Computed values

hexagonal GaN, scandium-calcium pair (Sc$_\text{Ga}$–Ca$_\text{Ga}$), charge +1, spin 1, about Cs symmetry, nucleus: Ca with 5 N at 2.20 to 2.92 Å, part of the defect, 2.25 Å from the atom with the most spin by DFT-HSE06 (remark: the isotropic part lacks core polarization) → ⁴³Ca Fermi contact coupling -18.9 MHz, anisotropic ⁴³Ca hyperfine constant b (A∥ = a + 2b) -3.06 MHz
α-Al2O3 (space group R-3c), Ca on Al's site next to Ca on Al's site, charge -1, spin 1/2, about C1 symmetry, nucleus: Ca with 6 O at 2.05 to 2.40 Å, part of the defect, 2.22 Å from the atom with the most spin by DD-PBE0 on HSE06 geometries (remark: the isotropic part lacks core polarization) → ⁴³Ca Fermi contact coupling 5.71 MHz, anisotropic ⁴³Ca hyperfine constant b (A∥ = a + 2b) -0.33 MHz
wurtzite AlN (space group P6$_{3}$mc), calcium-calcium pair (Ca$_\text{Al}$–Ca$_\text{Al}$), charge +1, spin 3/2, about C1 symmetry, nucleus: Ca with 5 N at 2.17 to 2.89 Å, part of the defect, 2.22 Å from the atom with the most spin by r2SCAN on HSE06 geometries (remark: the ground state is unsure; the isotropic part lacks core polarization) → ⁴³Ca Fermi contact coupling -6.12 MHz, anisotropic ⁴³Ca hyperfine constant b (A∥ = a + 2b) -2.29 MHz